DFT results

When the reaction CCHCHCHC* → CCHCHCC* + H* on Mo(110) is calculated with r²SCAN+rVV10//rev-vdW-DF2 (remark: not checked against measurements), the reaction energy (each species adsorbed separately) is -0.49 eV.
We ran ωB97M-V//r²SCAN+rVV10 on Zr(NMe2)4 adsorbed on hydroxylated monoclinic ZrO2(-111), with 4.5 bridging OH per nm² (coverage 0.75 per nm², intact) (remark: not checked against measurements; a bond of the surface opens) and found that its adsorption energy (negative if bound) is -3.32 eV.
We ran ωB97X-D3(BJ) on gaseous Rh(acac)2I (acac: acetylacetonate) and found that its dipole moment is 1.70 D.
When the band of the Hf-Cl stretch of Cl bonded to Hf (one mode per cell) at the reacting site after the step N-H* + HfCl4 → N-HfCl3* + HCl on AlN(10-10) fully covered with Al–NH2 and N–H groups (one adsorbate per top-layer Al or N) (0.9 nm² surface cell) is calculated with GGA-PBEsol (remark: not checked against measurements; the product may have lower forms; less sure, as it couples to atoms that were held; rough, from few k-points), the infrared intensity (per cell, summed over both in-plane directions) is 15 km/mol.
We ran r²SCAN-D4//ωB97X-D3(BJ) on the gas-phase dissociative ionization e⁻ + AlMe3(NHMe2) → AlMe3 + HNMe2⁺ + 2 e⁻ (remark: not checked against measurements) and found that its thermochemical threshold energy at 0 K is 9.13 eV.
We ran HSE06-D3(BJ) on r²SCAN+rVV10 geometries on one CO2 molecule on free-standing monolayer h-BN with a four-atom hole (one N and its three neighbours) whose 6 rim atoms are replaced by O (in its physisorption well) and found that its calculated gap between the filled and empty levels at Γ (in a periodic sheet of 68 atoms) is 5.83 eV.
When tetragonal (P42/nmc) Hf0.5Zr0.5O2 with Gd on 12.5% of the cation sites, Ge on 6.25% of the cation sites and compensating vacancies on 3.12% of the O sites (stress-free, one quasi-random Hf13Zr13Gd4Ge2O62 cell) is calculated with r²SCAN+rVV10 (remark: not checked against measurements), the shortest edge of the pseudocubic cell is 5.097 Å, the middle edge of the pseudocubic cell is 5.133 Å and the longest edge of the pseudocubic cell is 5.155 Å.
When C at the N position in Si2ON2 (disilicon dinitride oxide) in Cmc21 is calculated with DD-RSH-CAM (remark: the host's gap may be too wide; this method missed its lab check), the transition level above valence band (0/-1) is 3.81 eV and the transition level below conduction band (0/-1) is 4.29 eV.
We ran r²SCAN + transition-state theory with a kT/h prefactor on a Si DB backed by three C atoms near the interface of SiO2 with the polar faces of 4H-SiC, interface model 3 (0.6 Å into the 4H-SiC from interface 1, the Si face, (0001), of 4H-SiC against SiO2, total charge +1, reaction: Si-H + H on an anion → bare Si + H2) (remark: one path at one site in one model; the same calculation in HSE06 missed its lab check) and found that its log10 of the zero-point-corrected reverse rate per second (at 125 °C) is 6.9 and its log10 of the zero-point-corrected reverse rate per second (at 400 °C) is 9.6.
When tetragonal (P42/nmc) HfO2 with Nd on 18.8% of the cation sites and compensating vacancies on 4.69% of the O sites (stress-free, one quasi-random Hf26Nd6O61 cell) is calculated with HSE (remark: not checked against measurements; the tetragonal cell is distorted, and is tetragonal only on average; nearer to cubic than to tetragonal), the mean optical permittivity is 4.33.
We ran PBEsol on r²SCAN geometries on Si at the Ti position in TiN (titanium(III) nitride) in Fm-3m (chemical potentials bounded by the elemental phases or spontaneous vacancy formation, competing compounds not considered) (remark: not checked against measurements) and found that its solution energy (Ti-rich, Si from bulk Si) is 2.38 eV and its solution energy (N-rich, Si from bulk Si) is -0.16 eV.
When *SiHN(C(CH3)(NCH3))(CH3) → *SiN(C(CH3)(NCH3))(CH3) + *H on CoSi(100) (Co/Si-term.) is calculated with optB88-vdW//rev-vdW-DF2 (remark: not checked against measurements), the reaction energy (each species adsorbed separately) is 0.26 eV.
We ran ωB97X-D3(BJ) on gaseous SbCl2I (name: dichloroiodoantimony) and found that its Sb-Cl distance (center to ligand) is 2.325 Å, its Sb-I distance is 2.654 Å, its Cl-Sb-Cl angle is 97 degrees, its smallest Cl-Sb-I angle is 97 degrees and its largest Cl-Sb-I angle is 98 degrees.
When a bilayer of H-WSTe (Te-W-S from the bottom) on MoSe2 sliding from AbA BcB to AbA CaC stacking (stacking listed bottom to top, anions in uppercase, layers strained to a common in-plane lattice constant) is calculated with r²SCAN+rVV10 (remark: not checked against measurements), the interlayer binding energy (in AbA CaC stacking) is 22.07 meV/Å², the sliding barrier (out of AbA CaC stacking) is 18.09 meV per unit cell, the sliding barrier per area (out of AbA CaC stacking) is 1.888 meV/Å², the sliding barrier (out of AbA BcB stacking) is 10.03 meV per unit cell and the peak interlayer shear stress (out of AbA CaC stacking) is 462 MPa.
We ran RPBE ΔSCF on r²SCAN+rVV10 geometries on a C atom (bonded to H and 2 C, and to Ru of the surface; one of 4 alike) of intact adsorbed benzotriazole on bare (0001)-oriented ruthenium surface (coverage = 0.99/nm2) (remark: its lab check passed, but had no case like this) and found that its core-level C 1s binding energy (from the Fermi level, calibrated to one measured line) is 284.30 eV.
When the reaction C2H4(g) → C2H4* (addition to dangling bonds; one C atom bonds to each site) at the two atoms of one dimer (bare Ge and bare Ge) on clean Si(001) 2×1 (2.36 nm² supercell) is calculated with transition-state theory on HSE06-D3(BJ)//r²SCAN+rVV10 (remark: r2SCAN+rVV10 missed its lab check on barriers), the log10 of the rate of crossing the barrier in s⁻¹ (from the gas at 1 Torr, per free site, 400 °C) is 4.6, the log10 of the rate of crossing the barrier in s⁻¹ (from the gas at 1 Torr, per free site, 600 °C) is 4.0, the log10 of the rate of crossing the barrier in s⁻¹ (from the gas at 1 Torr, per free site, 800 °C) is 3.6, the log10 of the rate of crossing the barrier in s⁻¹ (from the gas at 1 Torr, per free site, 1000 °C) is 3.4, the log10 of the rate constant of crossing the barrier in s⁻¹ (from the adsorbed state, 400 °C) is 9.6 and the log10 of the rate constant of crossing the barrier in s⁻¹ (from the adsorbed state, 600 °C) is 10.2.